Relaxed structures from a DFT study of these cases, among others:
- the reaction O(surface) + H2S(g) → S(surface) + H2O(g) on a rearranged form of bare β-Ga2O3(010), after replacing 0.7 O per nm² by S
- the reaction O(surface) + 1/2 S2(g) → S(surface) + 1/2 O2(g) on a rearranged form of bare β-Ga2O3(010), after replacing 0.7 O per nm² by S
- the reaction O(surface) + H2S(g) → S(surface) + H2O(g) on a rearranged form of bare β-Ga2O3(010), after replacing 2.9 O per nm² by S
- the reaction O(surface) + 1/2 S2(g) → S(surface) + 1/2 O2(g) on a rearranged form of bare β-Ga2O3(010), after replacing 2.9 O per nm² by S
- the reaction O(surface) + H2S(g) → S(surface) + H2O(g) on a rearranged form of bare β-Ga2O3(010), after replacing 5.1 O per nm² by S
- the reaction O(surface) + 1/2 S2(g) → S(surface) + 1/2 O2(g) on a rearranged form of bare β-Ga2O3(010), after replacing 5.1 O per nm² by S
- the reaction O(surface) + H2S(g) → S(surface) + H2O(g) on a rearranged form of bare β-Ga2O3(010), after replacing 7.3 O per nm² by S
- the reaction O(surface) + 1/2 S2(g) → S(surface) + 1/2 O2(g) on a rearranged form of bare β-Ga2O3(010), after replacing 7.3 O per nm² by S

They can include metastable forms and reference structures, such as a clean host or a free molecule. Learned potentials proposed many of the starting structures, and made any amorphous part.

The surface at one coverage (Ga48O71S), relaxed in r2SCAN+rVV10 with the first 40 atoms held:
120
Lattice="11.595 0 0 -2.9132 11.8541 0 0 0 27" pbc="T T F"
O 1.456 0.069 2.014
O 7.253 0.069 2.014
O 1.499 3.641 2.036
O 7.296 3.641 2.036
O 4.134 3.983 2
O 9.931 3.983 2
O -1.263 7.878 2.001
O 4.535 7.878 2.001
O 1.372 8.219 2.036
O 7.17 8.219 2.036
O 1.416 11.791 2.014
O 7.213 11.791 2.014
Ga 1.415 1.8 2.404
Ga 7.213 1.8 2.404
Ga -0.049 4.481 2.366
Ga 5.748 4.481 2.366
Ga 2.92 7.38 2.366
Ga 8.718 7.38 2.366
Ga 1.456 10.06 2.404
Ga 7.253 10.06 2.404
Ga 4.34 0.983 3.488
Ga 10.137 0.983 3.488
Ga 3.006 4.064 3.47
Ga 8.803 4.064 3.47
Ga -0.135 7.796 3.471
Ga 5.663 7.796 3.471
Ga -1.469 10.877 3.488
Ga 4.329 10.877 3.488
O 0.099 5.854 3.574
O 5.896 5.854 3.574
O 2.772 6.006 3.574
O 8.57 6.006 3.574
O 0.068 2.008 3.723
O 5.866 2.008 3.723
O 2.818 2.07 3.684
O 8.616 2.07 3.684
O 0.053 9.79 3.684
O 5.85 9.79 3.684
O 2.803 9.852 3.722
O 8.6 9.852 3.722
O 4.307 0.031 5.117
O 10.106 0.037 5.116
O 1.592 3.893 5.133
O 7.382 3.896 5.136
O 4.187 4.093 5.075
O 9.982 4.088 5.069
O -1.314 7.77 5.069
O 4.482 7.766 5.07
O 1.286 7.962 5.132
O 7.077 7.966 5.128
O -1.436 11.83 5.111
O 4.359 11.831 5.116
Ga 1.366 1.905 5.187
Ga 7.154 1.905 5.19
Ga 0.024 4.907 5.186
Ga 5.82 4.92 5.197
Ga 2.849 6.941 5.195
Ga 8.645 6.952 5.186
Ga 1.511 9.954 5.186
Ga 7.299 9.96 5.181
Ga 10.16 1.079 6.647
O 2.794 2.074 6.613
O 8.582 2.083 6.609
Ga 3.065 4.072 6.622
Ga 8.851 4.082 6.611
Ga -0.182 7.776 6.613
Ga 5.614 7.787 6.612
O 0.083 9.774 6.602
O 5.876 9.795 6.602
Ga -1.492 10.781 6.636
Ga 4.362 1.052 6.662
O 0.149 1.986 6.671
O 5.938 1.975 6.678
O 0.047 5.882 6.721
O 5.84 5.891 6.738
O 2.823 5.966 6.735
O 8.616 5.974 6.719
O 2.723 9.888 6.672
O 8.52 9.875 6.657
Ga 4.302 10.803 6.657
Ga 7.234 9.976 8.04
Ga 1.436 1.883 8.056
Ga 7.232 1.912 8.061
O 10.052 3.849 8.103
O 4.254 3.86 8.133
O -1.388 8.007 8.102
O 4.402 8.028 8.093
Ga 1.428 9.947 8.055
O -1.482 11.81 8.147
O 4.325 0.008 8.173
O 10.139 0.038 8.158
O 4.331 11.845 8.171
O 1.557 3.796 8.286
O 7.338 3.808 8.292
Ga 0.007 4.868 8.3
Ga 5.8 4.896 8.336
Ga 2.871 6.983 8.313
Ga 8.651 6.994 8.297
O 1.322 8.049 8.276
O 7.111 8.075 8.258
Ga 8.697 0.019 9.37
Ga -0.05 11.826 9.37
O 2.475 1.768 9.639
O 8.318 1.825 9.642
Ga 8.878 3.822 9.647
O 8.658 5.824 9.64
O 0.024 6.037 9.645
Ga -0.218 8.04 9.646
Ga 5.584 8.1 9.624
O 0.341 10.021 9.637
O 6.168 10.065 9.63
Ga 3.047 3.83 9.651
O 2.921 5.821 9.678
O 5.796 6.091 9.666
Ga 10.135 5.928 10.859
Ga 4.357 6.051 10.938
O 4.608 7.842 11.129
O 9.847 4.147 11.152
O -1.181 7.709 11.154
S 4.057 3.96 11.641

The surface at one coverage (Ga48O68S4), relaxed in r2SCAN+rVV10 with the first 40 atoms held:
120
Lattice="11.595 0 0 -2.9132 11.8541 0 0 0 27" pbc="T T F"
O 1.456 0.069 2.014
O 7.253 0.069 2.014
O 1.499 3.641 2.036
O 7.296 3.641 2.036
O 4.134 3.983 2
O 9.931 3.983 2
O -1.263 7.878 2.001
O 4.535 7.878 2.001
O 1.372 8.219 2.036
O 7.17 8.219 2.036
O 1.416 11.791 2.014
O 7.213 11.791 2.014
Ga 1.415 1.8 2.404
Ga 7.213 1.8 2.404
Ga -0.049 4.481 2.366
Ga 5.748 4.481 2.366
Ga 2.92 7.38 2.366
Ga 8.718 7.38 2.366
Ga 1.456 10.06 2.404
Ga 7.253 10.06 2.404
Ga 4.34 0.983 3.488
Ga 10.137 0.983 3.488
Ga 3.006 4.064 3.47
Ga 8.803 4.064 3.47
Ga -0.135 7.796 3.471
Ga 5.663 7.796 3.471
Ga -1.469 10.877 3.488
Ga 4.329 10.877 3.488
O 0.099 5.854 3.574
O 5.896 5.854 3.574
O 2.772 6.006 3.574
O 8.57 6.006 3.574
O 0.068 2.008 3.723
O 5.866 2.008 3.723
O 2.818 2.07 3.684
O 8.616 2.07 3.684
O 0.053 9.79 3.684
O 5.85 9.79 3.684
O 2.803 9.852 3.722
O 8.6 9.852 3.722
O 4.306 0.029 5.11
O 10.103 0.029 5.11
O 1.589 3.905 5.131
O 7.387 3.905 5.131
O 4.185 4.098 5.074
O 9.983 4.098 5.074
O -1.315 7.763 5.074
O 4.482 7.763 5.074
O 1.281 7.955 5.131
O 7.079 7.955 5.131
O -1.434 11.831 5.11
O 4.363 11.831 5.11
Ga 1.362 1.909 5.184
Ga 7.159 1.909 5.184
Ga 0.023 4.92 5.199
Ga 5.82 4.92 5.199
Ga 2.848 6.94 5.2
Ga 8.645 6.94 5.2
Ga 1.51 9.951 5.184
Ga 7.308 9.951 5.184
Ga 4.352 1.08 6.633
Ga 10.149 1.08 6.633
O 2.775 2.088 6.606
O 8.573 2.088 6.606
Ga 3.052 4.082 6.613
Ga 8.849 4.082 6.613
Ga -0.182 7.778 6.612
Ga 5.615 7.778 6.612
O 0.097 9.772 6.607
O 5.895 9.772 6.607
Ga -1.48 10.78 6.633
Ga 4.318 10.78 6.633
O 0.133 1.998 6.654
O 5.93 1.998 6.654
O 0.046 5.886 6.747
O 5.843 5.886 6.747
O 2.826 5.975 6.748
O 8.624 5.975 6.749
O 2.74 9.862 6.654
O 8.537 9.862 6.654
Ga 1.401 1.891 8.045
Ga 7.198 1.891 8.045
Ga 1.472 9.969 8.046
Ga 7.269 9.969 8.047
O 4.348 0.042 8.134
O 10.145 0.042 8.134
O 4.238 3.855 8.119
O 10.035 3.855 8.119
O -1.364 8.004 8.12
O 4.434 8.004 8.12
O -1.476 11.819 8.135
O 4.322 11.819 8.135
O 1.518 3.805 8.298
O 7.316 3.805 8.298
Ga -0.02 4.892 8.346
Ga 5.777 4.892 8.346
Ga 2.894 6.968 8.349
Ga 8.692 6.968 8.349
O 1.357 8.056 8.302
O 7.154 8.056 8.303
Ga 2.893 0.003 9.336
Ga 8.69 0.003 9.336
O 2.46 1.78 9.614
O 8.258 1.781 9.614
Ga 3.032 3.78 9.637
Ga 8.83 3.779 9.637
Ga -0.157 8.079 9.638
Ga 5.641 8.079 9.638
O 0.412 10.081 9.615
O 6.209 10.081 9.615
O 2.918 5.78 9.703
O 8.716 5.78 9.703
O -0.043 6.078 9.701
O 5.755 6.078 9.701
Ga 4.338 5.929 11.005
Ga 10.135 5.929 11.005
S 4.086 3.809 11.597
S 9.884 3.809 11.597
S -1.207 8.047 11.599
S 4.59 8.047 11.599

The surface at one coverage (Ga48O65S7), relaxed in r2SCAN+rVV10 with the first 40 atoms held:
120
Lattice="11.595 0 0 -2.9132 11.8541 0 0 0 27" pbc="T T F"
O 1.456 0.069 2.014
O 7.253 0.069 2.014
O 1.499 3.641 2.036
O 7.296 3.641 2.036
O 4.134 3.983 2
O 9.931 3.983 2
O -1.263 7.878 2.001
O 4.535 7.878 2.001
O 1.372 8.219 2.036
O 7.17 8.219 2.036
O 1.416 11.791 2.014
O 7.213 11.791 2.014
Ga 1.415 1.8 2.404
Ga 7.213 1.8 2.404
Ga -0.049 4.481 2.366
Ga 5.748 4.481 2.366
Ga 2.92 7.38 2.366
Ga 8.718 7.38 2.366
Ga 1.456 10.06 2.404
Ga 7.253 10.06 2.404
Ga 4.34 0.983 3.488
Ga 10.137 0.983 3.488
Ga 3.006 4.064 3.47
Ga 8.803 4.064 3.47
Ga -0.135 7.796 3.471
Ga 5.663 7.796 3.471
Ga -1.469 10.877 3.488
Ga 4.329 10.877 3.488
O 0.099 5.854 3.574
O 5.896 5.854 3.574
O 2.772 6.006 3.574
O 8.57 6.006 3.574
O 0.068 2.008 3.723
O 5.866 2.008 3.723
O 2.818 2.07 3.684
O 8.616 2.07 3.684
O 0.053 9.79 3.684
O 5.85 9.79 3.684
O 2.803 9.852 3.722
O 8.6 9.852 3.722
O 4.298 0.033 5.12
O 10.097 0.028 5.104
O 1.569 3.897 5.136
O 7.356 3.894 5.13
O 4.159 4.086 5.091
O 9.952 4.089 5.094
O -1.295 7.771 5.074
O 4.506 7.774 5.091
O 1.31 7.958 5.122
O 7.093 7.96 5.114
O -1.434 11.846 5.087
O 4.37 11.836 5.109
Ga 1.347 1.916 5.196
Ga 7.133 1.911 5.199
Ga -0.004 4.908 5.196
Ga 5.794 4.914 5.196
Ga 2.875 6.94 5.2
Ga 8.663 6.951 5.19
Ga 1.535 9.953 5.179
Ga 7.306 9.951 5.18
Ga 10.095 1.091 6.613
O 0.086 2.004 6.65
Ga 3.008 4.069 6.636
Ga 8.79 4.083 6.642
Ga -0.136 7.779 6.606
Ga 5.677 7.787 6.63
O 0.133 9.772 6.585
O 5.943 9.786 6.645
O 8.569 9.855 6.621
Ga -1.443 10.76 6.57
Ga 4.37 10.79 6.637
Ga 4.294 1.054 6.667
O 5.885 1.963 6.673
O 2.728 2.074 6.665
O 8.52 2.089 6.653
O 0.047 5.888 6.732
O 5.822 5.884 6.739
O 2.843 5.973 6.747
O 8.642 5.985 6.733
O 2.772 9.9 6.654
Ga 1.505 9.974 8.028
O 10.093 0.079 8.121
Ga 1.273 1.865 8.084
Ga 7.094 1.897 8.086
O 4.231 3.858 8.146
O 10.034 3.892 8.145
O -1.358 8.029 8.097
O 4.457 8.008 8.137
Ga 7.399 9.98 8.058
O -1.45 11.778 8.062
O 4.294 0.047 8.198
O 1.543 3.839 8.245
O 7.357 3.879 8.198
O 1.365 8.046 8.215
O 7.124 8.001 8.182
O 4.403 11.794 8.154
Ga -0.007 4.918 8.336
Ga 5.779 4.894 8.325
Ga 2.904 6.99 8.322
Ga 8.705 6.989 8.309
Ga 8.723 0.016 9.427
Ga -0.109 11.717 9.384
Ga 3.017 3.92 9.647
Ga -0.147 8.103 9.61
O 0.454 9.987 9.594
Ga 8.869 3.967 9.676
O 2.911 5.836 9.711
O 8.732 5.885 9.744
O 5.762 6.029 9.738
O -0.014 6.131 9.674
Ga 5.651 7.947 9.652
S 1.894 1.683 10.28
S 7.732 1.84 10.272
S 6.83 10.055 10.259
Ga -1.376 6.027 11.042
Ga 4.311 5.944 11.066
S 4.096 3.846 11.617
S 10.07 3.917 11.588
S -1.158 8.131 11.603
S 4.47 8.054 11.576

The surface at one coverage (Ga48O62S10), relaxed in r2SCAN+rVV10 with the first 40 atoms held:
120
Lattice="11.595 0 0 -2.9132 11.8541 0 0 0 27" pbc="T T F"
O 1.456 0.069 2.014
O 7.253 0.069 2.014
O 1.499 3.641 2.036
O 7.296 3.641 2.036
O 4.134 3.983 2
O 9.931 3.983 2
O -1.263 7.878 2.001
O 4.535 7.878 2.001
O 1.372 8.219 2.036
O 7.17 8.219 2.036
O 1.416 11.791 2.014
O 7.213 11.791 2.014
Ga 1.415 1.8 2.404
Ga 7.213 1.8 2.404
Ga -0.049 4.481 2.366
Ga 5.748 4.481 2.366
Ga 2.92 7.38 2.366
Ga 8.718 7.38 2.366
Ga 1.456 10.06 2.404
Ga 7.253 10.06 2.404
Ga 4.34 0.983 3.488
Ga 10.137 0.983 3.488
Ga 3.006 4.064 3.47
Ga 8.803 4.064 3.47
Ga -0.135 7.796 3.471
Ga 5.663 7.796 3.471
Ga -1.469 10.877 3.488
Ga 4.329 10.877 3.488
O 0.099 5.854 3.574
O 5.896 5.854 3.574
O 2.772 6.006 3.574
O 8.57 6.006 3.574
O 0.068 2.008 3.723
O 5.866 2.008 3.723
O 2.818 2.07 3.684
O 8.616 2.07 3.684
O 0.053 9.79 3.684
O 5.85 9.79 3.684
O 2.803 9.852 3.722
O 8.6 9.852 3.722
O 4.311 0.02 5.099
O 7.272 0.023 5.075
O 10.073 0.019 5.119
O 1.573 3.898 5.065
O 4.181 4.084 5.104
O 9.986 4.099 5.103
O 4.515 7.75 5.085
O -1.267 7.759 5.143
O 1.304 7.967 5.079
O 7.132 7.95 5.135
O -1.429 11.842 5.085
Ga 1.34 1.909 5.175
Ga 7.118 1.92 5.205
O 7.372 3.901 5.158
Ga 0.032 4.933 5.22
Ga 5.798 4.934 5.19
Ga 8.694 6.943 5.186
Ga 2.868 6.957 5.184
Ga 1.51 9.946 5.171
Ga 7.323 9.947 5.252
Ga 4.368 10.769 6.547
Ga 4.319 1.042 6.627
O 0.058 1.898 6.614
O 2.769 2.05 6.586
Ga 2.996 4.041 6.617
Ga 8.821 4.041 6.6
Ga 5.675 7.849 6.622
O 0.097 9.82 6.64
O 5.882 9.757 6.552
O 2.764 9.917 6.605
Ga -1.46 10.836 6.619
Ga 10.069 0.981 6.692
O 5.864 2.043 6.679
O 8.523 2.096 6.702
O 5.858 5.919 6.727
O 8.66 5.928 6.728
O 2.898 5.961 6.718
Ga -0.063 7.824 6.687
O 8.562 9.92 6.728
O 0.061 5.919 6.775
O 1.567 3.803 7.874
Ga 1.29 1.951 8.013
O 1.412 8.081 7.957
Ga 1.553 9.964 8.03
O 4.277 11.82 8.024
O 1.544 0.051 8.103
Ga 7.06 1.878 8.115
O 10.017 0.016 8.244
O 4.297 0.056 8.17
Ga 2.864 7.016 8.249
Ga 8.701 7.014 8.213
O 4.454 7.924 8.222
O 7.145 8.04 8.167
O 4.175 3.918 8.259
O 7.249 3.864 8.338
Ga 5.715 4.922 8.258
O -1.267 7.863 8.275
Ga 0.393 5.099 8.408
Ga 7.627 10.001 8.412
S 10.252 3.669 8.674
Ga 5.579 11.649 9.349
Ga 2.871 0.038 9.428
Ga 5.805 7.996 9.59
O 5.959 9.896 9.557
O 5.585 6.019 9.698
O 8.447 6.043 9.708
Ga 3.234 3.918 9.901
Ga 8.409 4.13 9.898
S 1.889 5.87 9.985
Ga -1.012 8.648 10.022
S 1.982 1.959 10.25
S 7.667 1.635 10.326
S 0.875 10.015 10.271
S 8.877 10.023 10.283
Ga 5.82 5.476 11.49
Ga 8.539 6.707 11.487
S 4.337 3.913 11.847
S -0.955 7.25 11.777
S 6.427 7.686 11.879
S 7.909 4.535 12.095

The surface at one coverage (Ga48O58S14), relaxed in r2SCAN+rVV10 with the first 40 atoms held:
120
Lattice="11.595 0 0 -2.9132 11.8541 0 0 0 27" pbc="T T F"
O 1.456 0.069 2.014
O 7.253 0.069 2.014
O 1.499 3.641 2.036
O 7.296 3.641 2.036
O 4.134 3.983 2
O 9.931 3.983 2
O -1.263 7.878 2.001
O 4.535 7.878 2.001
O 1.372 8.219 2.036
O 7.17 8.219 2.036
O 1.416 11.791 2.014
O 7.213 11.791 2.014
Ga 1.415 1.8 2.404
Ga 7.213 1.8 2.404
Ga -0.049 4.481 2.366
Ga 5.748 4.481 2.366
Ga 2.92 7.38 2.366
Ga 8.718 7.38 2.366
Ga 1.456 10.06 2.404
Ga 7.253 10.06 2.404
Ga 4.34 0.983 3.488
Ga 10.137 0.983 3.488
Ga 3.006 4.064 3.47
Ga 8.803 4.064 3.47
Ga -0.135 7.796 3.471
Ga 5.663 7.796 3.471
Ga -1.469 10.877 3.488
Ga 4.329 10.877 3.488
O 0.099 5.854 3.574
O 5.896 5.854 3.574
O 2.772 6.006 3.574
O 8.57 6.006 3.574
O 0.068 2.008 3.723
O 5.866 2.008 3.723
O 2.818 2.07 3.684
O 8.616 2.07 3.684
O 0.053 9.79 3.684
O 5.85 9.79 3.684
O 2.803 9.852 3.722
O 8.6 9.852 3.722
O 4.302 0.041 5.118
O 7.291 0.025 5.056
O 1.573 3.89 5.05
O 7.378 3.929 5.123
O 4.164 4.099 5.111
O 9.955 4.138 5.126
O -1.247 7.753 5.141
O 4.498 7.76 5.055
O 1.342 7.981 5.064
O -1.429 11.838 5.079
O 10.09 0.001 5.152
Ga 1.337 1.91 5.176
Ga 7.137 1.935 5.179
Ga 0.025 4.903 5.203
Ga 5.795 4.925 5.199
Ga 2.877 6.925 5.185
Ga 8.712 6.929 5.224
O 7.144 7.943 5.177
Ga 1.567 9.981 5.199
Ga 7.351 9.925 5.288
Ga 4.416 10.763 6.518
Ga 4.313 1.098 6.63
O 0.057 1.906 6.603
O 2.73 2.057 6.584
O 5.858 2.11 6.586
Ga 2.952 4.045 6.63
Ga 8.777 4.071 6.638
Ga 0.081 7.811 6.58
Ga 5.605 7.835 6.586
O 5.919 9.72 6.588
O 2.806 9.941 6.625
Ga -1.373 10.822 6.587
Ga 10.041 1.03 6.688
O 8.511 2.131 6.657
O 0.145 5.912 6.714
O 5.864 5.922 6.746
O 2.922 5.955 6.722
O 0.173 9.812 6.661
O 8.591 5.962 6.801
O 8.678 9.82 6.752
O 7.335 0.04 7.917
O 1.527 3.827 7.909
O 1.537 8.097 7.939
Ga 1.274 1.947 8.029
O 1.53 0.003 8.082
Ga 6.994 1.913 8.057
Ga 1.615 9.926 8.139
O 4.53 7.833 8.177
O 4.13 3.89 8.261
O 7.229 3.891 8.28
Ga 5.659 4.907 8.284
Ga 2.919 6.967 8.286
Ga 0.322 5.173 8.436
Ga 8.506 6.825 8.438
Ga 8.026 9.888 8.511
O 7.187 8.178 8.57
S 4.5 0.283 8.688
S 10.197 3.684 8.67
S -1.045 7.565 8.699
S 10.19 0.154 8.784
Ga 5.171 11.561 9.589
O 5.511 5.96 9.775
Ga 5.664 7.905 9.775
Ga -0.599 11.604 9.795
Ga 3.126 3.823 9.887
O 8.284 5.848 9.934
Ga 8.333 3.926 9.989
S 1.913 5.857 10.009
S 7.301 1.729 10.301
S 1.682 1.957 10.286
S 9.06 10.179 10.546
S 0.821 9.938 10.58
S 4.644 9.751 10.665
Ga -0.942 8.569 10.796
Ga 5.775 5.281 11.562
S 4.275 3.71 11.802
Ga 8.447 6.401 11.776
S 6.421 7.407 12.138
S 7.852 4.249 12.242
S -1.161 7.094 12.4
